DFT results

We ran PBE on cubic Ba3WS6 (No. 225) (remark: doubtful: the gap is so narrow that the bands may be crossed or inverted) and found that its computed direct gap E_g,dir is 0.187 eV.
We ran LDA on PdNi3Ge4 (Pm) (remark: doubtful: it includes the strain energy of another functional's geometry) and found that its E_form is -0.4 eV atom⁻¹.
When a sheet of CoCl2 (+3.6% biaxial strain in its plane) is calculated with LDA (VWN)+U, the net magnetization is 1.0 μB/atom.
We ran PBEsol on trigonal Ga3P2As (No. 156) (+0.8% biaxial strain in the (0001) plane) and found that its strain perpendicular to the (0001) plane is -0.367 %.
When Pt3NiGe2Si2 (Pm) is calculated with PBE, the unit-cell edge length a is 5.629 Å, the b-axis length is 3.609 Å, the c is 6.053 Å, the calculated density is 11.42 g/cm3, the mean NN distance is 2.412 Å and the angle β between the conventional lattice vectors a and c is 90.12 °.
When trigonal ordered Mg0.5Zn0.5O (No. 156) is calculated with MACE-MPA-0 (machine-learned potential), the volume is 12 Å^3/atom.
We ran PBE+D3(BJ) on monoclinic Sn3PtS6Se2 (No. 8) and found that its E_form is -0.5 eV atom⁻¹.
When monoclinic MgMnOSe (No. 6) is calculated with PBE, the calculated density is 4.710 g/cm3, the mean NN distance is 2.261 Å, the unit-cell edge length a is 6.254 Å, the b-axis length is 3.315 Å, the c is 6.477 Å and the angle β between the conventional lattice vectors a and c is 113.8 °.